First-principles data

Compound; Symmetry; System; Functional; Remark; Result
Cu; Fm-3m; substitutional Zn-F pair (both on Cu sites), 108-site supercell, 3.94 Å apart on lattice sites 3.57 Å apart, no shared host neighbours; DFT (r2SCAN); -; "change in relaxation volume upon pair formation 0.1 Å^3; maximum host-atom displacement 0.06 Å; net Bader charge of zinc 0.26 e; nearest Zn–Cu separation 2.53 Å; off-centre shift of zinc relative to its lattice site 0.01 Å; net Bader charge of fluorine -0.75 e"
amino-functionalized (001) facet of monoclinic-phase HfO2, carrying 3.8 NH2 bridges and 3.8 OH bridges per nm²; -; "Mo atom (in F5Mo; bonded to 5 F, and to O of the surface) of reacted MoF6 (split into F5Mo (on O) and F (on Hf)), coverage 0.95 × 10¹⁴ cm⁻²"; HSE06 ΔSCF on r2SCAN+rVV10 geometries; "not checked against measurements; the surface is metastable, as it has a lower form; other products may be lower; less sure, as electrons probably drifted into a level that the hole pulls down; less sure for a transition metal in a compound"; XPS chemical shift of Mo 3d5/2 vs. Mo bonded to 6 F in MoF6(g) -5.17 eV
w-AlN; -; carbon dopant on a nitrogen site adjacent to a beryllium dopant on an aluminum site, charge +1, spin 1/2, about Cs symmetry, nucleus: C with 1 N at 1.53 Å, 1 Be at 1.85 Å and 3 Al at 1.94 to 2.23 Å, part of the defect and with the most spin; r2SCAN on HSE06 geometries; this charge is never the stable one; site spin magnetisation (Voronoi-cell integration) 0.563 electrons
a-HfO2 on a-InGaZnO4; -; "O atom (bonded to 1 H at 0.96 Å, 1 Zn at 2.15 Å and 2 In at 2.24 to 2.35 Å; bonded to the added H; 4.9 Å into the amorphous InGaZnO4 from the interface) at a Ga vacancy with added 2 H (charge -1; 4.0 Å into the amorphous InGaZnO4 from the interface) in a stack"; r2SCAN ΔSCF on HSE06 geometries; "atoms' shifts narrowly missed their lab check; one small model of the interface; includes a wider rearrangement of the stack; the passivant doesn't stay bonded at the defect"; O 1s chemical shift relative to the same atom in the absence of the defect 2.27 eV
hydroxylated α-Al2O3(0001) termination with 15.3 μ-OH/nm²; -; "Al atom (in C2H5Al; bonded to 2 C, and to 2 O of the surface) of the adsorbed product of the step O-AlMe2* + O → O-AlMe(CH2)* + OH (earlier: AlMe3 monomer binds at O-H and loses Me as CH4), coverage 0.73 × 10¹⁴ cm⁻²"; HSE06 ΔSCF on r2SCAN+rVV10 geometries; "its lab check passed, but had no case like this; the product may have lower forms"; Al 2p3/2 relative binding energy (substrate line set to zero) -0.22 eV
α-cristobalite SiO2(101) with 4.9 NH2 per nm²; -; etch step (*O)3Si(NH2) + HCl(g) → (*O)3SiCl + NH3(g) (HCl replacing NH2), A_cell = 1.63 nm²; RPBE//r2SCAN+rVV10; "not checked against measurements; a proton is already shared or passed in the adsorbed state; the surface is metastable, as it has a lower form"; E_ads of the reactant (negative if bound) -0.35 eV
Zr at the Ir(111)/α-quartz SiO2(0001) coincidence interface with O-terminated SiO2; -; energetically preferred site, 0.83 nm² of interface per solute atom, 13:4 surface cells matched at 13.9°, mismatch strain of -0.4% and -0.4% taken up by SiO2; DFT (r2SCAN); "an idealized interface, with no sites tried inside the SiO2; the partner has distorted"; "minimum Zr-O distance from the solute 2.04 Å; minimum Zr-Ir distance from the solute 2.57 Å; Bader charge of the Zr solute 2.38 e; V_Voronoi of the Zr solute 12.6 Å^3"
the transition state of the gas-phase protolysis HfCl4 + CH3CH2OH → Hf(CH3CH2O)Cl3 + HCl; -; singlet path; ωB97X-D3(BJ); -; "imaginary frequency ν‡ (absolute value) 345 cm^-1; Hirshfeld fragment charge (first reactant) -0.04 e"
wurtzite-type Al0.86B0.14N(0001) capacitor with Nb-terminated NbN(111) electrodes at zero bias; -; thickness 8 cation planes, zigzag-ordered alloy, rock-salt NbN electrode strained to the film, single domain, plane 1 adjacent to the interface the polarization points away from; r2SCAN+rVV10; "not checked against measurements; an electrode reconstructed; an interface reacted"; "out-of-plane polar offset Δz(cation–anion) at cation plane 1 0.63 Å; out-of-plane polar offset Δz(cation–anion) at cation plane 2 0.56 Å; out-of-plane polar offset Δz(cation–anion) at cation plane 3 0.56 Å; out-of-plane polar offset Δz(cation–anion) at cation plane 4 0.56 Å; out-of-plane polar offset Δz(cation–anion) at cation plane 5 0.57 Å; out-of-plane polar offset Δz(cation–anion) at cation plane 6 0.57 Å"
Σ11 (113)[1-10] symmetric tilt grain boundary in L1₂ Al3Sc with Co at the Al site; -; 1.81 solute atoms/nm²; DFT (r2SCAN); the solute's site lies off the boundary plane; "shortest Co-Al contact 2.59 Å; shortest Co-Sc contact 2.84 Å; Bader charge of the Co solute -1.02 e; dilation normal to the GB plane relative to the clean GB -0.08 Å"
CH2C(OH)CHCO on Rh(100); -; -; RPBE//rev-vdW-DF2; the same calculation in rev-vdW-DF2 missed its lab check on binding energies; "ΔG of adsorption at 200 °C and a pressure of 10 Pa, harmonic adsorbate model -0.16 eV; ΔG of adsorption at 300 °C and a pressure of 10 Pa, harmonic adsorbate model 0.17 eV; ΔG of adsorption at 400 °C and a pressure of 10 Pa, harmonic adsorbate model 0.48 eV"
clean Co(0001); -; "surface Co atom (bonded to 9 Co, and to C of the adsorbate; level with the adsorbate-free surface's top heavy atom) beside intact adsorbed RuCp2, coverage 1.19 × 10¹⁴ cm⁻²"; PBEsol ΔSCF on r2SCAN+rVV10 geometries; "its lab check passed, but had no case like this; partly dissociated, with a bond stretched by over 18%; at best metastable, as a reacted form is lower; about the mean of a spin-split line"; Co 2p3/2 relative binding energy (substrate line set to zero) -0.20 eV
H at an interstitial site near the interface between (11-20)-oriented 4H-SiC and its SiO2 overlayer; -; amorphous SiO2 layer, 1.8 Å away from interface 1, bonded to 1 oxygen atom(s) when the charge is +1 and 1 when it is -1; HISS; "one site in one model; its rebonding leaves an atom further out short of a bond; the defect moves or rebonds away from this site; the H stays a proton, with its electrons on the stack's own atoms; its depth differs with its charge; the same calculation in HSE06 missed its lab check"; (+1/-1) charge transition level above the VBM of 4H-SiC 2.18 eV
wurtzite GaN; -; vacant gallium site adjacent to a scandium dopant on a gallium site, charge -2, spin 1/2, about C1 symmetry, nucleus: Ga with 4 N at 1.92 to 1.96 Å, 1.92 Å from the atom with the most spin, the higher in isotropic coupling's size of 2 such; hybrid DFT (HSE06); -; "⁶⁹Ga quadrupolar coupling constant CQ 14.1 MHz; nuclear quadrupole coupling asymmetry η 0.20; site spin magnetisation (Voronoi-cell integration) -0.005 electrons; s-projected spin magnetization within the atom's PAW sphere -0.006 electrons; l = 1 component of the spin population in the atom's PAW sphere -0.011 electrons; d-orbital spin population in the atom's PAW sphere 0.009 electrons"
solid Lu(C14H26NO2)3 (C14H26NO2 has SMILES COCCN=C(C=C([O-])C(C)(C)C)C(C)(C)C); -; molecular crystal, space group P21/c, 4 formula units per primitive cell, hypothetical packing copied from the Er analogue; rev-vdW-DF2; -; "mean Lu–O bond distance 2.266 Å; mean Lu–N bond distance 2.386 Å; intermolecular d_min(H···H) 2.06 Å; smallest intermolecular O–H separation 2.46 Å; intermolecular d_min(C···C) 3.31 Å"
bare monoclinic ZrO2(-111); -; "O atom (in ClOS; bonded to S, and to Zr of the surface) of reacted SOCl2 (split into ClOS (on O and Zr) and Cl (on Zr)), coverage 0.75 per nm²"; PBEsol ΔSCF on r2SCAN+rVV10 geometries; "not checked against measurements; other products may be lower"; O 1s binding energy shift relative to O bonded to S in gas-phase SOCl2 -1.62 eV
HCl on the Al/Rh-terminated (110) surface of RhAl at an initial O coverage of 8.9 atoms nm⁻²; -; slab cell with a surface area of 1.01 nm²; rev-vdW-DF2; "the surface itself rearranges; an adsorbed state may be short-lived; only a state on top of the layer, and a chemisorbed one may have been missed; may include a further rebuilding of the surface"; intra-adsorbate Cl–H bond length 1.33 Å
gas-phase ligand exchange Ru(Me-amd)2(CO)2 + SiH2I2 → Ru(Me-amd)I(CO)2 + SiH2IN(C(CH3)(NCH3))(CH3); -; Me-amd: N,N'-dimethylacetamidinate; ωB97X-D3(BJ); -; "Si-N distance (new bond, second product) 1.80 Å; Mayer bond order of the new Si-N bond in the second product 1.41; Hirshfeld charge at the Si center of the second product 0.30 e"
TaAs; I41md; free-standing 0.59 nm thick (001) film, 4 atomic layers, unlike faces with the top one Ta-terminated, with 8.4 F atoms/nm² adsorbed in an ordered layer on the top face, 300 K, current along the less conductive in-plane <100> axis; RPBE on rescaled r2SCAN geometries; not checked against measurements; "Sharvin conductance per width GSh/W at a Fermi-level offset of -0.2 eV 3.51 G₀/nm; Sharvin conductance per width GSh/W at a Fermi-level offset of -0.1 eV 3.44 G₀/nm; Sharvin conductance per width GSh/W at a Fermi-level offset of +0.1 eV 3.47 G₀/nm; Sharvin conductance per width GSh/W at a Fermi-level offset of +0.2 eV 2.74 G₀/nm"
magnesium oxide MgO; Fm-3m; sodium dopant on a magnesium site adjacent to a boron dopant on a magnesium site, charge -1, Cs symmetry, local vibrational mode: the highest of 3; RPBE at r2SCAN's lattice; its lab check passed, but had no case like this; ω_harm 796 cm^-1
a shorted capacitor of tetragonal (P4mm) PbTiO3 (001) between Al(001) electrodes; -; 16 cation planes thick, ending in TiO2 below and PbO above, fcc Al strained to fit the film, abrupt single-domain model, polarized toward the top interface; LDA on r2SCAN+rVV10 geometries; "not checked against measurements; carriers spilled into the film in r2SCAN+rVV10, so barriers and fields reflect a pinned band edge, not the interface"; normal component of the electric field within the film (negative if directed against the polarisation) 1.1 MV/cm
Ni2Si; Pnma; P trapped at a vacancy of Ni, the lowest of the inequivalent Ni sites, P next to 8 Ni, one Si atom moved from its own site to a site of Ni, including the vacancy's formation, P taken from P2 gas, removed Ni referred to the pure element; r2SCAN+rVV10 on rescaled r2SCAN geometries; not checked against measurements; "dissolution energy neglecting zero-point vibrations 0.89 eV; impurity solution energy after r2SCAN zero-point correction 0.93 eV"
RhSi; Pnma; Ge migration by the vacancy mechanism, on Si's site, paired with a vacancy of Si, axes b < a < c; optB86b-vdW on r2SCAN geometries; the same calculation in r2SCAN missed its lab check; activation energy of diffusion at a fixed vacancy concentration 0.94 eV
a-In-Zn-O (cation ratio In:Zn = 1:3); -; "O atom (neighbours Zn at 1.90 Å (which has 4 O), Zn at 2.02 Å (4 O), Zn at 2.04 Å (4 O), In at 2.07 Å (5 O); 2.38 Å from the defect) at an O vacancy (charge +2; the missing O was bonded to 2 In and 2 Zn; nearest metals Zn at 2.3 Å, Zn at 2.4 Å, In at 2.5 Å, In at 2.6 Å and Zn at 2.9 Å)"; HSE06 ΔSCF on r2SCAN geometries; "not checked against measurements; a learned potential made the glass; without the cell's charged background, about 0.2 eV higher per unit of positive charge"; oxygen 1s core-level binding energy minus its mean value in the film without defects 0.61 eV
amorphous Ga-Zn oxide (Ga:Zn = 2:1); -; "Zn atom (neighbours O at 1.83, 1.93 and 1.95 Å; nearest metal Zn at 2.93 Å; 2.17 Å from the defect) at an O vacancy (charge +2; the missing O was bonded to 2 Ga and 1 Zn; nearest metals Zn at 2.2 Å, Ga at 2.9 Å, Ga at 3.4 Å, Ga at 3.4 Å and Zn at 3.4 Å)"; DFT (r2SCAN); "not checked against measurements; a learned potential made the glass; includes a lasting rearrangement of the glass; without the cell's charged background, about 0.2 eV higher per unit of positive charge; with the core hole its sign may differ"; "Zn 1s XPS binding energy shift (initial-state approximation) referenced to the mean of all Zn sites in the defect-free film 1.16 eV; Zn 1s binding energy shift in the initial-state approximation, relative to the same atom without the defect 0.73 eV"
Ni_4 cluster supported on a MoTe2 monolayer; -; lowest-energy geometry found, no chemical reaction with the support; DFT (PBEsol); "the same calculation in r2SCAN+rVV10 missed its lab check; an atom lies within the surface; rests on an intact structure that is metastable against reacting with the surface; the flat form isn't level"; "E_f/atom, referenced to the bulk metal 1.06 eV; average energy per atom needed to remove all atoms of the cluster from the surface to vacuum as free atoms 4.40 eV; fragmentation energy into adsorbed clusters of 2 and 2 atoms 0.64 eV"
an Al vacancy near the interface of SiO2 on the polar faces of Al0.25Ga0.75N; -; 0.6 Å into the Al0.25Ga0.75N from interface 1, the metal face, (0001), of Al0.25Ga0.75N against SiO2, at a site bonded to 3 N + 1 O; TASK; "one site in one model; the defect moves or rebonds away from this site; includes a wider rearrangement of the stack; not converged with the cell's size; the same calculation in HSE06 missed its lab check"; effective correlation energy U (negative for negative-U behavior), charge state +3 1.47 eV
a-Al2O3 on a-SiO2; -; "O atom (bonded to 1 H at 1.00 Å and 2 Al at 1.85 to 1.92 Å; bonded to the added H; 2.6 Å into the amorphous Al2O3 from the interface) at an O vacancy with added 2 H (charge +2; 1.8 Å into the amorphous Al2O3 from the interface) in a stack"; hybrid DFT (HSE06); "one small model of the interface; includes a wider rearrangement of the stack"; ground-state IAO charge of O -0.79 e
a-Ga-Zn-O (cation ratio Ga:Zn = 1:1); -; "O atom (bonded to 2 Ga and 1 Zn; 2.79 Å from the defect) at an O vacancy holding one H (charge +1; as H on metal; the missing O was bonded to 2 Ga and 1 Zn; nearest metals Ga at 1.8 Å, Ga at 2.7 Å, Zn at 3.0 Å, Zn at 3.5 Å and Ga at 3.6 Å)"; DFT (r2SCAN); "such values missed their lab check; a learned potential made the glass"; "oxygen-17 quadrupolar coupling C_Q 5.11 MHz; asymmetry parameter of the nuclear quadrupole interaction 0.45"
rhombohedral LaAlO3; R-3c; zinc dopant on an aluminum site, global-minimum configuration found for each charge state; hybrid DFT (HSE06); "rough, as the host's stress is far from linear; not checked against measurements"; "algebraically smallest eigenvalue of Pij, the elastic dipole tensor, in the -1 charge state with EF at the valence-band edge (positive if the crystal expands) 10.9 eV; P2 (principal elastic dipole components ordered P1 ≤ P2 ≤ P3, positive = expansive), q = -1, EF = E_VBM 12.7 eV; highest principal component of the elastic dipole tensor, P_max (charge state -1, Fermi level at the valence band maximum, positive for expansion of the host) 12.7 eV"
gaseous RhH(OH)Cl3; -; -; PBE0-D3(BJ)//ωB97X-D3(BJ); a species has a lower, rearranged form; singlet–triplet gap (ES − ET) 22.4 kJ mol⁻¹
clean wurtzite ZnO(10-10); -; ordered monolayer of the sulfonic acid C18H38O3S (R-SO3H → RSO3* + H*, R = octadecyl, H* on a surface anion), 2.98 molecules/nm², 1 per cell; r2SCAN+rVV10 on rev-vdW-DF2 geometries; not checked against measurements; energy change per molecule on reaction of the gas with the uncoated surface (negative if energy is released) -4.33 eV